r2SCAN with HSE06's shift gives amorphous Hf43Al31Y15La11 oxynitride with 24% N (remark: a learned potential made the glass) a computed Tauc gap of 4.002 eV and a refractive index at 633 nm of 2.100. r2SCAN with HSE06's shift gives glassy Al-Si-O (cation ratio Al:Si = 60:40) (remark: a learned potential made the glass) a computed Tauc gap of 6.115 eV and a refractive index at 633 nm of 1.578.